When an interstitial iron atom in α-alumina (charge +1, spin 3/2, about Ci symmetry, nucleus: Al with 6 O at 1.84 to 1.98 Å, 3.68 Å from the atom with the most spin, mean of 2 alike) is calculated with DD-PBE0 on HSE06 geometries (remark: the isotropic part lacks core polarization), the ²⁷Al Fermi contact coupling A_iso is 2.45 MHz and the axial hyperfine coupling constant b of ²⁷Al with A∥ = a + 2b is 0.52 MHz.